First-principles data

An O atom (bonded to 3 Ga; 2.47 Å from the defect) at interstitial H (charge -1; as H on metal; nearest metals Ga at 1.7 Å, Zn at 1.9 Å, Ga at 2.5 Å, Ga at 2.6 Å and Ga at 3.2 Å) in amorphous multicomponent oxide with In, Ga and Zn cations in a mole ratio of 1:4:1 was studied in r²SCAN (remark: such values missed their lab check; a learned potential made the glass; usually not the lowest form at this charge), where its C_Q (e²qQ/h) of ¹⁷O equals -4.86 MHz and its quadrupolar asymmetry equals 0.71.
the reaction H2O2* → 2 OH* on Co(0001) was studied in optB88-vdW//rev-vdW-DF2 (remark: the same calculation in rev-vdW-DF2 missed its lab check; only an estimate, as no saddle converged), where its activation energy from the adsorbed reactant equals 0.07 eV and its transition-state energy referenced to the vapor-phase reactant equals -0.53 eV.
Ir/Nb(110) (single adatom) was studied in RPBE (remark: the same calculation in r2SCAN+rVV10 missed its lab check on barriers), where its E_d (hopping, easiest direction) equals 0.582 eV.
Within r²SCAN, an O atom (bonded to 2 Ga and 1 Zn at 1.86 to 1.98 Å) in amorphous Ga-Zn-O with Ga:Zn = 1:2 (no defects, quench #4) (remark: such values missed their lab check; a learned potential made the glass) is found to have a C_Q (e²qQ/h) of ¹⁷O of 4.37 MHz and a quadrupolar asymmetry of 0.84.
polar orthorhombic Hf0.75Zr0.25O2 (space group 29) with a cation-site Si fraction of 6.25% (zero stress, single Hf23Zr7Si2O64 SQS, single domain, axis 1 ∥ long axis, axis 3 ∥ P (fluorite reference)) was studied in r²SCAN (remark: not checked against measurements), where its elastic stiffness constant C11 equals 249 GPa, its elastic stiffness constant C22 equals 387 GPa, its elastic stiffness constant C33 equals 364 GPa, its elastic stiffness constant C23 equals 134 GPa, its elastic stiffness constant C13 equals 55 GPa and its elastic stiffness constant C12 equals 112 GPa.
Sc at the In position in wurtzite InN was studied in r²SCAN with HSE06 band edges (remark: this method missed its lab check), where its sole stable charge state equals 0.00 e.
The etch step *Ru + *OH + HF(g) → *Ru-F + H2O(g) (HF turning OH into H2O; once the site has reacted with 1 HF) on bare (110) facet of RuO2 (periodic surface cell, 1.18 nm² in area) was studied in r²SCAN+rVV10 (remark: r2SCAN+rVV10's magnetism here may be an artefact), where its ΔZPE_ads (before reaction) equals 0.08 eV and its ZPE(separated products) − ZPE(separated reactants) equals -0.02 eV.
V_O + F near the GeO2/Ge(001) interface (0.4 angstroms inside the GeO2 (amorphous) from interface 1) was studied in HSE06 (remark: one site in one model), where its net spin moment of the cell at charge -1 equals 0.00 μ_B, its d_min of the F atom (bond to Ge, q = -1) equals 1.749 Å and its net atomic charge on the F atom from IAO population analysis, charge state -1 equals -0.52 e.
Within optB88-vdW on rev-vdW-DF2 geometries, an ordered monolayer of the alcohol C10H5F17O (R-OH → RO* + ½ H2, R = 1H,1H,2H,2H-perfluorodecyl) on bare (0001)-oriented ruthenium surface (remark: not checked against measurements; a small difference, which magnifies errors) is found to have a reaction energy ΔE_r per molecule inserted into the monolayer (from 2.27 to 2.65 molecules/nm², negative if downhill) of -3.4 eV and a reaction energy ΔE_r per molecule inserted into the monolayer (from 2.65 to 3.17 molecules/nm², negative if downhill) of -1.4 eV.
A self-supporting film (orientation (110), thickness 1.76 nm) of tetragonal Os2Al3 in I4/mmm (8-atomic-layer film with current flowing along [1-1-1] at 300 K) was studied in PBEsol on rescaled r²SCAN geometries (remark: not checked against measurements), where its ballistic conductance per unit width equals 8.36 G₀/nm, its Sharvin conductance per unit area equals 0.369 ×10¹⁵ S/m², its bulk-normalized ballistic conductance per area equals 1.19 and its CRTA conductivity divided by the bulk value at identical τ equals 0.768.
Within r²SCAN, a Sc–F defect pair (Sc(Hf)–F(O)) in ordered Hf0.5Zr0.5O2 in Pc (ferroelectric orthorhombic phase with alternating (001) planes of Hf and Zr, q = -2, at the O site neighboring 2 Zr at 2.04–2.16 Å and 1 Hf at 2.13 Å) (remark: such values missed their lab check) is found to have an initial-state O 1s core-level binding energy shift relative to the pristine crystal for an atom 2.1 Å from the defect center of -0.32 eV, an initial-state O 1s core-level binding energy shift relative to the pristine crystal for an atom 2.2 Å from the defect center of -0.37 eV, an initial-state E_B(defective) − E_B(pristine) for O 1s, averaged over 2 atoms 2.3 Å from the defect center of -0.43 eV, an initial-state O 1s core-level binding energy shift relative to the pristine crystal for an atom 2.8 Å from the defect center of -0.29 eV, an initial-state O 1s core-level binding energy shift relative to the pristine crystal for an atom 3.0 Å from the defect center of -0.38 eV and an initial-state O 1s BE shift vs. pristine bulk (one atom at 3.2 Å from the defect center, lower-valued of 2 distinct environments there) of -0.29 eV.
the aqueous oxidation of the Si-Si bond of Si(OH)3-SiH2CH3 (a cluster model of carbon-doped silicon) by peracetic acid (with 3 extra water molecules treated explicitly, 1 mol L⁻¹ etchant, oxidation via a multistep mechanism) was studied in ωB97M-V/C-PCM//B3LYP-D4 (remark: this method missed its lab check), where its ΔG_RC relative to isolated reactants (T = 25 °C) equals 29.8 kJ/mol, its ΔG‡(TS1) vs. separated reactants (Si–O formation + H transfer, 25 °C) equals 78.5 kJ/mol, its ΔG of the first intermediate (adduct) vs. separated reactants at 25 °C equals 76.1 kJ/mol, its second-intermediate free energy referenced to the free reactants (adduct, 25 °C) equals 51.5 kJ/mol, its ΔG of TS3 relative to separated reactants (Si–O formation, Si–Si and O–O scission, H transfer, 25 °C) equals 78.4 kJ/mol and its G_rel of the product complex (25 °C, reference: infinitely separated reactants) equals -553.5 kJ/mol.
The band of the rock of CH3 bonded to C (the highest in wavenumber of 3 such; one mode per cell) at the reacting site after the step O-AlMe(OiPr)* + H2O → O-Al(OH)(OiPr)* + CH4 (earlier: AlMe2(OiPr) monomer binds at O-H and loses Me as CH4) on a-InGaZnO4 surface at a coverage of 6.9 OH/nm² (computational cell 1.2 nm² in area) was studied in PBEsol (remark: not checked against measurements; one small patch, and a learned potential made the glass; the product may have lower forms; rough, from few k-points), where its per-cell infrared absorption intensity summed over x and y in the surface plane equals 22 km/mol.
A surface Mo atom (bonded to 10 Mo, and to O of the adsorbate; level with the adsorbate-free surface's top heavy atom) beside intact adsorbed 2,2,6,6-tetramethyl-3,5-heptanedione (enol) on bare (110)-oriented molybdenum surface (adsorbed at a surface density of 0.65 × 10¹⁴ per cm²) was studied in r²SCAN on r²SCAN+rVV10 geometries, where its net Bader charge of the molybdenum atom in the ground state equals 0.26 e and its Bader charge on Mo in the core-hole state, including the charge of the hole equals -0.19 e.
the hydrolysis of the Si-Si bond in SiF3-SiH2SiH3 (a cluster model of silicon) in aqueous solution (microsolvated by 3 additional waters, in pure water, associative channel) was studied in ωB97M-V/C-PCM//B3LYP-D4 (remark: this method missed its lab check), where its Gibbs free energy barrier at 25 °C (largest rise from the reactants or any preceding minimum) equals 101.6 kJ/mol and its log10 of the reaction rate per bond in 1/s from the Eyring equation for pure water at 25 °C equals -5.0.
Within r²SCAN+rVV10, the band of the bend of CH bonded to two C and Ru (mixed with the C-C stretch of CH bonded to two C and Ru; the 2nd highest in wavenumber of 5 such; 2 modes per cell) at the reacting site after the step Si-H* + Ru(EtCp)(dmpd) → Si-Ru(EtCp)* + Hdmpd (dmpd = 2,4-dimethylpentadienyl) on Si(100)-(2×1), with one H on each dimer atom (1.2 nm² cell) (remark: the product may have lower forms) is found to have a proportion of the band due to the named motion of 44 %.
Within r²SCAN on HSE06 geometries, a Si–Hf defect pair (Si(Zr)–Hf(Zr)) in monoclinic ZrO2 (charge -1, spin 1/2, about C1 symmetry, nucleus: O with 3 Zr at 2.08 to 2.18 Å, 2.69 Å from the atom with the most spin) is found to have a ¹⁷O C_Q of 0.81 MHz and a spin density integrated over the atom's Voronoi cell of 0.036 electrons.
Be on C's site next to Mg on C's site in C in Fd-3m (charge 0, spin 1, about C3v symmetry, nucleus: Mg with 1 Be at 1.90 Å and 6 C at 2.00 to 2.18 Å, part of the defect, 2.0 Å from the atom with the most spin) was studied in PBEsol on HSE06 geometries (remark: the isotropic part lacks core polarization), where its isotropic part of the ²⁵Mg hyperfine tensor equals 5.27 MHz and its axial component b of the ²⁵Mg hyperfine tensor (A_∥ = A_iso + 2b) equals 1.27 MHz.
Within harmonic transition-state theory on RPBE//rev-vdW-DF2, the reaction SiCl4* → SiCl3* + Cl* on Si-terminated PtSi(011) (axes b < a < c) precovered with 5.7 Cl per nm² (slab area 1.58 × 10⁻¹⁴ cm² per cell) (remark: the surface itself rearranges; the barrier may be too high, as the path starts above the reactants' lowest state; the saddle has no imaginary mode on a rigid slab; the layer rearranges into a higher form than its reference, and a lower one may exist; may be too fast, as any rise to the separated fragments isn't counted; the reactant is unbound in this method, so this means little) is found to have a log10 of the forward rate constant in s⁻¹ at 200 °C of -24.9, a log10 of the forward rate constant in s⁻¹ at 300 °C of -18.5 and a log10 of the forward rate constant in s⁻¹ at 400 °C of -13.9.
An O atom (neighbours Zn at 1.84 Å (which has 4 O), Zn at 1.98 Å (4 O), Zn at 2.05 Å (5 O), In at 2.16 Å (6 O)) in amorphous In-Zn-O with In:Zn = 1:5 (quenched sample no. 3, free of defects, convolved with a 1 eV broadening function, energies calibrated on the observed peak of ZnO) was studied in r²SCAN with half a core hole (remark: not checked against measurements; a learned potential made the glass), where its absolute height of the 1st of 3 peaks in the oxygen K-edge absorption spectrum equals 0.81 Mb, its X-ray absorption cross-section σ at the 2nd of 3 O K-edge peaks equals 0.91 Mb and its peak absorption cross section σ_peak at the oxygen K edge (3rd peak out of 3) equals 1.07 Mb.
The reaction P-O + H2S → P-SH + H-O of one molecule with one P-O bond in borophosphosilicate glass with three B and two P to 14 Si (modelled as Si28B6P4O75) (at one 1.59 Å bond picked as typical, with the attacked P bonded to 4 O, and the leaving O to 1 P and 1 Si at an angle of 129° to the bond, with the molecule beside it, before it reacts) was studied in r²SCAN+rVV10 (remark: the glass is a bond-switching model), where its r(P_attacked–O_leaving) equals 1.59 Å, its P–S distance (attacked atom to the molecule's S) equals 3.70 Å, its distance of the transferred hydrogen atom from the molecule's sulfur atom equals 1.34 Å and its d(O_leaving–H_transferred) equals 4.03 Å.
Within DD-PBE0 on HSE06 geometries, an Y–Ti defect pair (Y(Hf)–Ti(Hf)) in orthorhombic HfO2 in Pca21 (charge 0, spin 1/2, about C1 symmetry, nucleus: Hf with 7 O at 2.08 to 2.20 Å, 2.13 Å from the atom with the most spin) (remark: hardly checked against measurements for such a metal; a lower, rearranged state exists; the electron may be partly the host's own; the isotropic part lacks core polarization) is found to have an isotropic component of the ¹⁷⁷Hf hyperfine tensor of -16.3 MHz and an axial part (A∥ − A_iso)/2 of the ¹⁷⁷Hf hyperfine tensor of -0.49 MHz.
Within DD-r²SCAN + one-dimensional multiphonon theory with HSE06 coupling, N at the O position in anatase (TiO2) (total spin moment of 1 μB in the +2 charge state and 0 μB in the +1 charge state, with a metastable structure in the +2 charge state) (remark: one charge is never the lowest (negative U); other routes probably dominate; such values missed their lab check badly, and real capture can be far faster) is found to have a direct multiphonon electron capture cross-section at 300 K, charge state +2 of 9.6e-17 cm².
Within HSE06 on r²SCAN geometries, an O atom (bonded to 3 In and 1 Ga; 2.99 Å from the defect) (the lower in coupling of 2 such) at an O vacancy (charge 0; the missing O was bonded to 3 In and 1 Ga; nearest metals In at 1.9 Å, In at 2.1 Å, In at 2.4 Å, Ga at 2.4 Å and Ga at 3.7 Å) in amorphous In-Ga-Zn oxide (In:Ga:Zn = 3:2:1) (remark: such values missed their lab check; a learned potential made the glass; it may ionize in a larger cell) is found to have a C_Q (e²qQ/h) of ¹⁷O of -2.21 MHz.